First-principles data

With r²SCAN, we obtain for MnCr<sub>2</sub>GeSe<sub>6</sub> (No. 146) an a of 6.475 Å and a lattice parameter c of 17.32 Å.
Calculations on LuCd<sub>8</sub>S<sub>9</sub> (No. 160) (well-separated dopants) with r²SCAN yield an a of 12.63 Å, a lattice parameter c of 20.50 Å and a shortest Lu···Lu pair distance d<sub>min</sub> of 6.797 Å.
With r²SCAN, we obtain for In<sub>6</sub>P<sub>2</sub>As<sub>3</sub>Sb (No. 156) an a of 3.969 Å and a lattice parameter c of 20.31 Å.
With HSE06, we obtain for a cobalt substitutional on zinc (Co<sub>Zn</sub>) (site 2 of 5) in zinc sulfide (ZnS) (No. 8) (on 1 of 15 sublattice sites) an a of 6.638 Å, a unit cell dimension b of 3.833 Å, a lattice parameter c of 15.84 Å, an average distance from the impurity site to the 4 nearest atoms of 2.335 Å and a volumetric strain based on volume per atom of -0.133 %.
Calculations on MgCdSSe (Pm) with r²SCAN yield an a of 5.891 Å, a unit cell dimension b of 4.175 Å and a lattice parameter c of 8.352 Å.
With r²SCAN, we obtain for an aluminum substitutional on germanium (Al<sub>Ge</sub>) in CaAu<sub>2</sub>Ge<sub>2</sub> (No. 139) (on 1 of 10 sublattice sites) an a of 4.450 Å, a lattice parameter c of 10.31 Å, an average distance from the impurity site to the 5 nearest atoms of 2.514 Å and a volumetric strain based on volume per atom of -0.169 %.
With r²SCAN, we obtain for a calcium substitutional on barium (Ca<sub>Ba</sub>) in BaYCuSe<sub>3</sub> (No. 63) (on 1 of 6 sublattice sites) an a of 4.143 Å, a unit cell dimension b of 13.90 Å, a lattice parameter c of 10.64 Å, an average distance from the impurity site to the 6 nearest atoms of 3.177 Å and a volumetric strain based on volume per atom of -1.549 %.
Calculations on Rh<sub>2</sub>BiTe<sub>3</sub> (No. 1) with r²SCAN yield an a of 9.692 Å, a unit cell dimension b of 9.692 Å and a lattice parameter c of 9.690 Å.
With PBEsol, we obtain for KNCO (No. 160) an a of 4.131 Å and a lattice parameter c of 15.88 Å.
Calculations on CoAu<sub>2</sub>Sn<sub>4</sub> (No. 2) with r²SCAN yield an a of 4.103 Å, a unit cell dimension b of 6.691 Å, a lattice parameter c of 6.742 Å, a ρ of 10.19 g/cm³, an avg. NN distance r<sub>NN</sub> of 2.636 Å and an average distance from Co to its 8 nearest neighbors of 2.639 Å.
With r²SCAN, we obtain for an antimony substitutional on tin (Sb<sub>Sn</sub>) (next to 3 Ge and 1 Sn) in ordered Sn<sub>0.375</sub>Ge<sub>0.375</sub>Si<sub>0.25</sub> (No. 6) (on 1 of 12 sublattice sites) an a of 7.329 Å, a unit cell dimension b of 4.226 Å, a lattice parameter c of 7.299 Å, an average distance from the impurity site to the 4 nearest atoms of 2.731 Å and a volumetric strain based on volume per atom of 0.760 %.
Calculations on a bromine substitutional on tellurium (Br<sub>Te</sub>) in ZrSeTe (No. 11) (dopant: Br, 6.25%) with r²SCAN+D3(BJ) yield an a of 6.583 Å, a unit cell dimension b of 3.884 Å, a lattice parameter c of 6.712 Å, an average distance from the impurity site to the 3 nearest atoms of 2.877 Å and a volumetric strain based on volume per atom of -0.599 %.
Calculations on a vanadium substitutional on manganese in Na<sub>2</sub>MnTeO<sub>6</sub> (No. 146) (on 1 of 4 sublattice sites) with r²SCAN yield an a of 5.131 Å, a lattice parameter c of 15.81 Å, an average distance from the impurity site to the 6 nearest atoms of 1.940 Å and a volumetric strain based on volume per atom of 0.636 %.
Calculations on Cu substituting for Co (14-fold site) in Fe6Co3Pt2Ni (P4mm) (8.33% Cu) with PBEsol yield an a of 2.691 Å, a lattice parameter c of 19.57 Å, an average distance from the impurity site to the 14 nearest atoms of 2.602 Å and a volumetric strain based on volume per atom of 0.321 %.
In the lab, AgIn2 (I4/mcm) shows a = 6.883, c = 5.615 Å (CuAl2 type). Calculations on φ-AgIn<sub>2</sub> (No. 140) with PBEsol (remark: doubtful: the k-mesh, or the interpolation on it, may be too coarse) yield an a of 6.771 Å and a lattice parameter c of 5.697 Å.
Calculations on a cadmium substitutional on sodium (Cd<sub>Na</sub>) (site 1 of 2) in weberite-type Na<sub>2</sub>NiGaF<sub>7</sub> (on 1 of 8 sublattice sites) with r²SCAN (remark: not the ground state) yield an a of 7.182 Å, a unit cell dimension b of 10.18 Å, a lattice parameter c of 7.484 Å, an average distance from the impurity site to the 8 nearest atoms of 2.624 Å and a volumetric strain based on volume per atom of 2.002 %.